{"formula": "AlN (aluminum nitride)", "case": "Ti–Ca complex (TiAl–CaAl), charge +1, spin 1/2, about C1 symmetry, nucleus: N with 3 Al at 1.90 to 1.94 Å and 1 Ca at 2.21 Å, with the most spin", "xc": "PBEsol on HSE06 geometries", "isotropic ¹⁴N hyperfine coupling a [MHz]": 15.3, "axial ¹⁴N hyperfine coupling b (A∥ = a + 2b) [MHz]": 25.3, "quadrupole coupling eQVzz/h of ¹⁴N [MHz]": 3.19, "net spin on the atom (in its Voronoi cell) [electrons]": 0.537}